Computed values

We ran PBEsol on the band of the antisymmetric C-H stretch of CH3 bonded to N (the lower in wavenumber of 2 such; 3 modes per cell) at the reacting site after the step O-Hf(C5H5)(NMe2)2* → O-HfH(C5H5)(NMe2)* + MeN=CH2 (earlier: HfCp(NMe2)3 binds at O-H and loses NMe2 as HNMe2) on OH-terminated α-cristobalite SiO2(101) with 4.9 single Si-OH groups per nm² (computational cell 1.6 nm² in area) (remark: not checked against measurements; the product may have lower forms) and found that its IR band intensity per simulation cell (electric field along the surface normal) is 2.8 km/mol. We ran PBEsol on the band of the antisymmetric Si-H stretch of SiH2 bonded to two Si (one mode per cell) at the reacting site after the step Si2H6(g) → Si2H5* + H* (at an adatom and the nearest rest atom (bare Si and bare Si)) on clean Si(111)-2×2 with adatoms (computational cell 1.5 nm² in area) (remark: not checked against measurements; the product may have lower forms) and found that its IR band intensity per simulation cell (electric field along the surface normal) is 0.7 km/mol.